First-principles data

With r2SCAN, we obtain for CaAu2Sn2 (space group No. 129) a Fermi-level DOS including spin-orbit effects of 0.33 per eV per atom.

With r2SCAN, we obtain for CeZnSn (space group No. 194) a Fermi-level DOS including spin-orbit effects of 0.14 per eV per atom.

With r2SCAN, we obtain for Hf4InSn (space group No. 65) a Fermi-level DOS including spin-orbit effects of 0.74 per eV per atom.

With r2SCAN, we obtain for V6SnGe (space group No. 38) a Fermi-level DOS including spin-orbit effects of 0.73 per eV per atom.

Calculations on Hf4CoSi (space group No. 97) with r2SCAN yield a Fermi-level DOS including spin-orbit effects of 0.67 per eV per atom and a spin-orbit-corrected cohesive energy E_coh of 6.02 eV per atom.

Calculations on La5Pd2Au5 (space group C2/m) with r2SCAN yield a Fermi-level DOS including spin-orbit effects of 0.58 per eV per atom.

Calculations on AuRhSe4 (space group No. 10) with r2SCAN yield a Fermi-level DOS including spin-orbit effects of 0.017 per eV per atom.

With r2SCAN, we obtain for Ir2PdZn8 (space group No. 71) a Fermi-level DOS including spin-orbit effects of 0.30 per eV per atom.

Calculations on BaIrSn (space group P21/c) with r2SCAN yield a Fermi-level DOS including spin-orbit effects of 0.50 per eV per atom.

With r2SCAN, we obtain for Pd4Cu3Te (space group No. 69) a Fermi-level DOS including spin-orbit effects of 0.41 per eV per atom.

With r2SCAN, we obtain for Pa8HfS17 (space group No. 12) a Fermi-level DOS including spin-orbit effects of 0.73 per eV per atom.

Calculations on La12Ni2Ir5 (space group No. 12) with r2SCAN yield a Fermi-level DOS including spin-orbit effects of 0.79 per eV per atom and a spin-orbit-corrected cohesive energy E_coh of 5.14 eV per atom.

Calculations on Ca3HfRh4 (space group No. 123) with r2SCAN yield a Fermi-level DOS including spin-orbit effects of 0.40 per eV per atom and a spin-orbit-corrected cohesive energy E_coh of 4.69 eV per atom.

Calculations on CuAu2GeTe4 (space group I-4) with r2SCAN+rVV10 yield a Fermi-level DOS including spin-orbit effects of 0.45 per eV per atom.

With r2SCAN+U, we obtain for PbCrO3 (space group No. 221) a Fermi-level DOS including spin-orbit effects of 0.50 per eV per atom.

With r2SCAN, we obtain for TiNbAu4 (space group No. 123) a Fermi-level DOS including spin-orbit effects of 0.68 per eV per atom.